Simulation summary

With optB86b-vdW, we obtain for a bilayer of PtSSe (S-Pt-Se from the bottom) on H-MoTe2 in AbA AcB stacking (sites lettered from the bottom, anions in capitals, strained to a common lattice) (remark: not checked against measurements; sensitive to the choice of valence shells) a total energy relative to the AbA BaC configuration of 97.99 meV per unit cell and a spacing of the atomic planes bounding the van der Waals gap of 3.819 angstrom.

Calculations on an antiparallel two-layer stack with H-MoTe2 below, MgCl2 above and atomic planes ordered AbA AcB from the bottom up (stacking written from the bottom layer up, anion sites capitalized, lattice mismatch fully accommodated by strain) with HSE06-D3(BJ) on r2SCAN+rVV10 geometries (remark: not checked against measurements; sensitive to the layer spacing, which this method didn't relax) yield a total energy relative to the AbA BaC configuration of 80.80 meV per unit cell.